DFT results

At the HISS level, Hf1 Mg2 Sc3 (space group P4/mmm) shows a DOS near E_F (about ±0.4 eV) of 0.636 states/eV per atom. At the mBEEF level, C1 Cr2 Ge2 La1 (space group P4/mmm) shows a DOS near E_F (about ±0.4 eV) of 0.521 states/eV per atom, an electron spin polarization in an energy window around E_F of -1.97 % and a maximum spin magnetic moment on a single atom of 1.773 Bohr magnetons. According to LDA, Ru2Ni3Al2Si3 (space group Amm2) has a DOS near E_F (about ±0.4 eV) of 0.316 states/eV per atom. According to rMS-RPBEl, B2 Co1 Nb1 (space group Pnma) has a DOS near E_F (about ±0.4 eV) of 0.507 states/eV per atom.